compound & symmetry & case & method & remark & energy of formation [eV] \\
\hline
tetragonal Si₆C₅Ge & No. 115 & neutral lithium in an interstitial position, 48-atom cell, from the pure elements & PBEsol & doubtful: a reported test of magnetic order or of stability may not show what is said of it & 0.0 \\
trigonal Zr₃InCN & No. 164 & neutral zirconium-on-indium antisite, 36-atom cell, from the pure elements & PBEsol & - & 1.3 \\
cubic ScCu₅ & No. 216 & neutral vacancy on the copper sublattice (16-fold site), 48-atom cell, Cu-rich & vdW-DF3-opt1 & doubtful: it includes the strain energy of another functional's geometry & 1.3 \\
hexagonal Mg₂RhAl₃ & No. 194 & neutral vacancy on the magnesium sublattice, 36-atom cell, from the pure elements & PET-OMat-S (machine-learned potential) & - & 1.4 \\
monoclinic Y₄SiSeS₂ & No. 10 & neutral vacancy on the selenium sublattice, 32-atom cell, from the pure elements & PET-MAD-S 1.6 (machine-learned potential) & - & 4.4 \\
trigonal calcium digermanide & No. 164 & neutral vacancy on the germanium sublattice (site 3 of 4), 36-atom cell, Ge-rich & HSE06 & doubtful: it includes the strain energy of another functional's geometry & 2.3 \\
Ag3CuIn8 & P422 & neutral Cu-on-Ag antisite (site 1 of 3), 24-atom cell, from the pure elements & r2SCAN & - & 0.0 \\
tetragonal VPt₁₄Ni & No. 123 & neutral vacancy on the platinum sublattice (site 2 of 5), 32-atom cell, from the pure elements & PBEsol & - & 1.0 \\
rhombohedral GaAl₃P₂As₂ & No. 160 & neutral phosphorus-on-aluminum antisite (next to 3 As and 1 P), 32-atom cell, from the pure elements & PBEsol & - & 2.5 \\
trigonal Sn₂GeS₃Se₃ & No. 156 & neutral sulfur-on-germanium antisite, 36-atom cell, from the pure elements & r²SCAN+D3(BJ) & - & 1.7 \\
Fe3Pd5 & Cmmm & neutral Fe vacancy (next to 2 Fe and 10 Pd), 32-atom cell, Pd-rich & PBEsol & - & 1.2 \\
triclinic potassium manganese chloride & No. 2 & neutral vacancy on the chlorine sublattice (site 1 of 3), 30-atom cell, from the pure elements & LDA & doubtful: it includes the strain energy of another functional's geometry & 4.1 \\
BiTe2 & C2/m & neutral Bi vacancy (site 1 of 2), 36-atom cell, Te-rich & r²SCAN+D4+SOC & doubtful: it includes the strain energy of another functional's geometry & 1.1 \\
tetragonal Ba₈Mg & No. 139 & neutral vacancy on the barium sublattice (next to 13 Ba and 1 Mg), 27-atom cell, Mg-rich & PET-OMat-S (machine-learned potential) & - & 0.6 \\
tetragonal BeZnS₂ & No. 122 & neutral vacancy on the beryllium sublattice, 32-atom cell, from the pure elements & LDA & doubtful: it includes the strain energy of another functional's geometry & 4.7 \\
trigonal AcScTeO₆ & No. 149 & neutral lithium in an interstitial position, 27-atom cell, from the pure elements & SevenNet-l3i5 (machine-learned potential) & - & -1.1 \\